{"compound": "MgCd2S3 (1 0 0) surface", "space_group": "Cmc21, no. 36", "system": "18.4 Å thin film", "method": "DFT (r2SCAN)", "conduction band minimum below the vacuum level [eV]": 4.0}
{"compound": "GeO2 (germanium dioxide)", "space_group": "Pnma, no. 62", "system": "(1 0 0) face, 9.7 Å thin film", "method": "hybrid DFT (HSE06)", "conduction band minimum below the vacuum level [eV]": 3.6}
{"compound": "Ca5ZnO6 (0 1 0) surface", "space_group": "C2/m, no. 12", "system": "5.0 Å thin film", "method": "DFT-PBEsol", "conduction band minimum below the vacuum level [eV]": 1.8}
{"compound": "Ga4BNP4 (0 1 0) surface", "space_group": "Cm, no. 8", "system": "5.4 Å thin film", "method": "hybrid DFT (HSE06)", "conduction band minimum below the vacuum level [eV]": 4.7}
{"compound": "LaCu2InO4 (11-20) surface", "space_group": "P-3m1, no. 164", "system": "3.6 Å thin film", "method": "DFT (r2SCAN)", "conduction band minimum below the vacuum level [eV]": 2.9}
{"compound": "Ba2NiF6", "system": "slab cut parallel to the (0001) plane, thickness ≈ 9 Å, indices referred to the ordered cell", "method": "HISS", "conduction band minimum below the vacuum level [eV]": 0.4}
{"compound": "Y2BiSbO8 (0 1 0) surface", "space_group": "Cmmm, no. 65", "system": "7.2 Å thin film", "method": "DFT-PBEsol", "conduction band minimum below the vacuum level [eV]": 6.4}
{"compound": "FeSeS", "space_group": "P21/c", "system": "(010) surface, 13.8 Å film", "method": "DFT-PBEsol", "conduction band minimum below the vacuum level [eV]": 4.9}
{"compound": "ordered Ga0.5Al0.5Bi (1 1 0) surface", "space_group": "I-42d, no. 122", "system": "9.0 Å thin film", "method": "DFT-PBEsol", "conduction band minimum below the vacuum level [eV]": 3.8}
{"compound": "Ag2HgGeS3Te (0 1 0) surface", "space_group": "Cm, no. 8", "system": "12.0 Å thin film", "method": "WC", "conduction band minimum below the vacuum level [eV]": 4.7}
{"compound": "ordered K0.2Na0.8I (1 0 0) surface", "space_group": "Immm, no. 71", "system": "6.9 Å thin film", "method": "hybrid DFT (HSE06)", "conduction band minimum below the vacuum level [eV]": 2.1}
{"compound": "CaBi2F8", "system": "slab cut parallel to the (100) plane, ~8 Å thick, indexed on the ordered crystal's axes, outermost F replaced by H", "method": "HISS", "conduction band minimum below the vacuum level [eV]": 2.4}
{"compound": "TlHfSe2Cl (0 0 1) surface", "space_group": "P21/m, no. 11", "system": "8.5 Å thin film", "method": "hybrid DFT (HSE06)", "conduction band minimum below the vacuum level [eV]": 4.2}
{"compound": "CaHfV2O8 (1 0 0) surface", "space_group": "I-4m2, no. 119", "system": "10.5 Å thin film", "method": "PBEsol+U", "conduction band minimum below the vacuum level [eV]": 4.4}
{"compound": "VOF (vanadium(III) oxyfluoride)", "space_group": "P41212, no. 92", "system": "(0 0 1) face, 9.1 Å thin film", "method": "DFT (r2SCAN)", "conduction band minimum below the vacuum level [eV]": 3.7}
{"compound": "Lu2O2Se (lutetium oxyselenide)", "space_group": "P-3m1, no. 164", "system": "(11-20) face, 5.6 Å thin film", "method": "DFT (r2SCAN)", "conduction band minimum below the vacuum level [eV]": 2.4}